Simulation summary

## YNaSTe (#65)
r²SCAN results
formation energy: -1.79 eV per atom

## La4Lu2O9 (P3m1)
HSE results
theoretical smallest direct gap: 5.447 eV

## ScCu₂In (#225), constrained to the GdCu₂In lattice
r²SCAN results
density of states within about 0.2 eV of the Fermi level: 0.394 states/eV per atom
mean Fermi velocity: 6.098 10⁵ m/s

## WRu₂Pd (#123)
GGA-PBEsol results
lowest optical phonon at the zone centre (negative if imaginary): 52.91 cm⁻¹
resistivity from phonons at 300 K (in the basal plane): 10.71 μΩ cm
resistivity from phonons at 300 K (along c): 12.32 μΩ cm
electron-phonon coupling constant λ: 0.337
electrons' mean free path at 300 K: 10.16 nm

## Li₂Zn₂AsP (#8)
vdW-DF2 results
energy of mixing from LiZnAs and LiZnP in the P63mc structure: 5.172 meV/atom

## chalcopyrite magnesium germanium arsenide
optB86b-vdW results
volume: 25.3 Å³ per atom

## delafossite PtCoO₂, (10-10) biaxial strain, ε = +3%
HISS results
lowest optical phonon at the zone centre (negative if imaginary): 168.3 cm⁻¹

## MoPd₃Zn₂ (#123)
MACE-MPA-0 (machine-learned potential) results
elastic constant C44: 93.43 GPa
Poisson's ratio (Hill average): 0.312
longitudinal speed of sound in a polycrystal: 5.035 km/s
transverse speed of sound in a polycrystal: 2.629 km/s
elastic Debye temperature: 358.0 K

## Ni₃In₂Ge (#191), (11-20) biaxial strain, ε = -0.8%
PET-MAD-S 1.6 (machine-learned potential) results
remark: without LO-TO splitting
highest zone-center phonon: 297 cm⁻¹

## Sr₂MnO₃ (#71), under uniaxial strain of -1% in the [010] direction
MS1 results
remark: doubtful: the cells may be in different spin or electronic states, so their differences needn't come from the stated change
magnetic moment: 0.50 μB per atom

## V₂CSn (#166)
SG4 results
volume: 13.3 Å³ per atom

## Sn₃Si₂Ge (#44)
MVS results
remark: doubtful
electron effective mass: 0.27 electron masses

## Ag₂B₂SeTe₃ (#5), (001) biaxial strain, ε = -1.5%
r²SCAN results
lattice constant a: 11.22 Å
lattice constant b: 6.060 Å
lattice constant c: 6.004 Å
density: 6.453 g/cm³
mean distance to the nearest neighbour: 2.312 Å
shortest distance from B to its first shell of neighbours: 2.069 Å

## Hf₂Mn₃Ga (#166), (0001) biaxial strain, ε = +0.5%
HSE results
lowest optical phonon at the zone centre (negative if imaginary): 115.4 cm⁻¹

## Pb₄CdSTe₄ (#166), (0001) biaxial strain, ε = -0.8%
PET-OMAD-S (machine-learned potential) results
remark: without LO-TO splitting
highest zone-center phonon: 180 cm⁻¹

## ScBa₂TaO₆ (#38)
GGA-PBEsol results
remark: without LO-TO splitting
highest zone-center phonon: 751 cm⁻¹